Simulation summary

At the r2SCAN + spin-orbit coupling level, conduction electrons in triclinic SrSe2O5 [P-1, no. 2] shows a Seebeck coefficient at 900 K (doping 1e+18 per cm³) of -754 μV/K, a Seebeck coefficient at 900 K (doping 1e+19 per cm³) of -556 μV/K, a Seebeck coefficient at 900 K (doping 1e+20 per cm³) of -357 μV/K and a Seebeck coefficient at 900 K (doping 1e+21 per cm³) of -158 μV/K.